Calculated properties

formula & symmetry & method & remark & result \\
\hline
LaNi2SnSb & P4/nmm & r²SCAN & - & Sn 5s electron count per atom (filled states) 1.4; normalized first moment of the occupied Sn 5s projected density of states about E_F -7.73 eV; Sn 5p electron count per atom (filled states) 3.0; normalized first moment of the occupied Sn 5p projected density of states about E_F -2.68 eV; Sb 5s electron count per atom (filled states) 1.6; normalized first moment of the occupied Sb 5s projected density of states about E_F -9.96 eV \\
BaYFe2O5 & P4/mmm & r2SCAN+U shifted to the HSE06 gap & - & zero-frequency electronic refractive index 2.57; electronic part of the relative permittivity (ε_el) 6.63; Δn(λ → ∞) 0.927; double refraction for 589 nm light 1.312; direct absorption edge (α = 1 μm⁻¹) 1.65 eV; computed offset of the absorption onset above the band gap 0.03 eV \\
CrMnIrAl & F-43m & r²SCAN & - & V/N 14 Å^3/atom \\
Y6Co2In & Immm & r²SCAN & - & Y 4d electron count per atom (filled states) 2.0; normalized first moment of the occupied Y 4d projected density of states about E_F -1.44 eV; Co 3d electron count per atom (filled states) 7.9; normalized first moment of the occupied Co 3d projected density of states about E_F -1.93 eV; In 5s electron count per atom (filled states) 1.2; normalized first moment of the occupied In 5s projected density of states about E_F -5.69 eV \\
La2Ir4GaP3 & P-4m2 & r²SCAN & - & interband ε_2 at 0.5 eV 35; interband ε_2 at 0.75 eV 26; interband ε_2 at 1 eV 21; interband ε_2 at 1.25 eV 20; interband ε_2 at 1.5 eV 20; interband ε_2 at 2 eV 15 \\
Mn2VTe4 & C2/m & r²SCAN & - & DOS at the Fermi level 0.38 per eV per atom \\
CH5ClNO3PZn & P21/c & r2SCAN+rVV10 & - & single-crystal elastic constant C44 11.1 GPa; single-crystal elastic constant C55 27.5 GPa; single-crystal elastic constant C66 10.7 GPa; single-crystal elastic constant C15 2.3 GPa; single-crystal elastic constant C25 0.5 GPa; single-crystal elastic constant C35 1.8 GPa \\
SrLa8Co4 & I4/m & r²SCAN & - & shear modulus μ 7.7 GPa; modulus of elasticity 21.3 GPa; Poisson ratio 0.38; mass density 5.75 g/cm3; bulk modulus (K) 27.4 GPa; universal elastic anisotropy (A_U) 2.1 \\
La4GeS2 & Cmcm & r2SCAN+rVV10 & - & V/N 29 Å^3/atom \\
BaSrNBr & R3m & r2SCAN+rVV10 & - & hole effective mass m_h* in the (001) plane 7.5 m₀; hole effective mass along the c axis 47 m₀ \\
Zr2RhGa & P21/m & r²SCAN & - & real permittivity ε′ at 633 nm -0.83; imaginary permittivity ε″ at 633 nm 19 \\
Ba2RhCu2 & R-3m & r2SCAN+rVV10 & - & lightness (L*) 71; CIE a* 1; yellowness (b*) -4; chroma C* 4 \\
V2CrB2 & P4/mbm & r²SCAN & - & K_0 264 GPa \\
LaCuAsP & I4/mmm & r²SCAN & - & maximum ρλ over the transport axes 406 ×10⁻¹⁶ Ω m² \\
Cs2WI6 & Fm-3m & r2SCAN+U+rVV10 shifted to the HSE06 gap & - & zero-frequency electronic refractive index 2.24; electronic part of the relative permittivity (ε_el) 5.00; refractive index n (λ = 589 nm) 2.21; direct absorption edge (α = 1 μm⁻¹) 1.46 eV; computed offset of the absorption onset above the band gap 0.47 eV; direct absorption edge (α = 10 μm⁻¹) 1.69 eV \\
Sc4SBr6 & Pbam & r2SCAN+rVV10 & - & shortest Sc–S distance 2.45 angstrom; shortest Sc–Br distance 2.71 angstrom \\
Li2BaCl4 & I-42d & r2SCAN+rVV10 shifted to the HSE06 gap & - & direct absorption edge (α = 1 μm⁻¹) 7.02 eV; computed offset of the absorption onset above the band gap 0.09 eV; direct absorption edge (α = 10 μm⁻¹) 7.58 eV; direct absorption coefficient at 589 nm 0.00 per μm; ideal solar cell efficiency for a 0.5 μm thick absorber with direct absorption only 0.0 % \\
CaFe3Ge2 & P63/mmc & r²SCAN & - & shortest Fe–Ge distance 2.41 angstrom; first-neighbor distance r(Fe–Fe) 2.51 angstrom; shortest Ca–Ge distance 3.06 angstrom \\
InTe5 & Cm & r2SCAN+rVV10 & - & DOS at the Fermi level 0.62 per eV per atom \\
TmAgGe & P-62m & r²SCAN & - & average QTAIM charge of Tm 1.61 e; average QTAIM charge of Ag -0.46 e; average QTAIM charge of Ge -1.15 e \\
Sr2Mg3GaSn4 & P-4m2 & r²SCAN & - & interband ε_2 at 0.5 eV 25; interband ε_2 at 0.75 eV 9.0; interband ε_2 at 1 eV 11; interband ε_2 at 1.25 eV 12; interband ε_2 at 1.5 eV 14; interband ε_2 at 2 eV 20 \\
6H-BaCrO3 & P63/mmc & r2SCAN+U & - & plasma energy 0.64 eV; rms band velocity at the Fermi level 1.08 ×10⁵ m/s; product of resistivity and mean free path 141 ×10⁻¹⁶ Ω m²; minimum plasma frequency 0.49 eV; maximum Drude plasma frequency 0.86 eV; ρλ product along the best axis 84.6 ×10⁻¹⁶ Ω m² \\
Sr3Ag2Si4 & C2/m & r²SCAN & - & electric field gradient V_zz at Ag 14.0 ×10²¹ V/m²; η of the EFG at Ag 0.54 \\
NaLiBeF4 & Pnma & r²SCAN & - & density of states effective mass for electrons 0.70 m₀; N_C (300 K) 1.5e+19 per cm³; gap to the next-higher conduction band 0.86 eV; effective hole mass 13 m₀; effective hole mass for density of states calculations 17 m₀; effective valence band density of states (300 K) 1.8e+21 per cm³ \\
Cd2Cr3O8 & P-1 & HSE & - & max abs(m) in Cr atomic spheres 1.73 μB \\
Na3SrEu2BiSb2 & Amm2 & r2SCAN+rVV10 & - & formation enthalpy -1.0 eV atom⁻¹ \\
CoAuZn6 & P4/mmm & r²SCAN & - & shortest Co–Zn distance 2.64 angstrom; first-neighbor distance r(Zn–Zn) 2.64 angstrom; shortest Au–Zn distance 2.66 angstrom \\
Ag3FeF8 & P1 & r2SCAN+U & - & bulk modulus divided by modulus of rigidity 3.57; P-wave velocity V_P 3.23 km/s; sound velocity v_T (shear mode) 1.46 km/s; average speed of sound 1.64 km/s; T_D 192 K; minimum lattice thermal conductivity 0.53 W m⁻¹ K⁻¹ \\
BaMg4Ge3 & P4/mmm & r²SCAN & - & maximum ρλ over the transport axes 192 ×10⁻¹⁶ Ω m² \\
UOCl4 & I4/m & r2SCAN+rVV10 & - & electron effective mass along the c axis 26 m₀ \\
MoFeAl & I4mm & r²SCAN & metallic, and in good metals electrons carry most of the heat & bulk modulus divided by modulus of rigidity 1.67; P-wave velocity V_P 6.51 km/s; sound velocity v_T (shear mode) 3.76 km/s; average speed of sound 4.17 km/s; T_D 522 K; minimum lattice thermal conductivity 1.4 W m⁻¹ K⁻¹ \\
Ag5(AsO4)F2 & Amm2 & r²SCAN & - & Ag 4d electron count per atom (filled states) 9.9; DOS-weighted average of E − E_VBM over occupied Ag 4d states -1.97 eV; As 4s electron count per atom (filled states) 0.5; DOS-weighted average of E − E_VBM over occupied As 4s states -9.71 eV; As 4p electron count per atom (filled states) 1.2; DOS-weighted average of E − E_VBM over occupied As 4p states -6.02 eV \\